Within SCAN, tetragonal calcium titanate (-2.25% uniaxial strain along [001], other dimensions held) (remark: doubtful) is found to have a CBM effective mass of 0.79 m_0. Al6Ba4O12Te [I-43m, cubic] (on the lattice of Sr4Al6O12Te) was studied in PBEsol, where its CBM effective mass equals 0.37 m_0. Within r2SCAN, Zn8SeTe7 [Fmm2] is found to have a CBM effective mass of 0.11 m_0. ordered Ba0.25Ca0.75O [Cmmm, orthorhombic] was studied in PBEsol, where its CBM effective mass equals 0.55 m_0. Within LDA, VNbIn2O8 [P2, monoclinic] (on the lattice of In2TaNbO8) is found to have a CBM effective mass of 2.09 m_0. YCa3NP2 [Immm, orthorhombic] (+1.5% uniaxial strain along [001]) was studied in PBEsol, where its CBM effective mass equals 0.24 m_0. Within r2SCAN, HfLa2MgO6 [R-3, rhombohedral] is found to have a CBM effective mass of 2.43 m_0. ordered In0.2Ga0.2Al0.6P [R3m, rhombohedral] was studied in LDA, where its CBM effective mass equals 0.35 m_0. AlIn5P6 [Pm, monoclinic] was studied in PBEsol, where its CBM effective mass equals 0.08 m_0. PtNiO3 [R-3, rhombohedral] was studied in PBEsol (remark: doubtful), where its CBM effective mass equals 2.74 m_0. HgAgKS2 [C2/m, monoclinic] was studied in LDA, where its CBM effective mass equals 0.14 m_0. NdCN2F [Cmcm, orthorhombic] was studied in MS1 (remark: doubtful), where its CBM effective mass equals 1.98 m_0.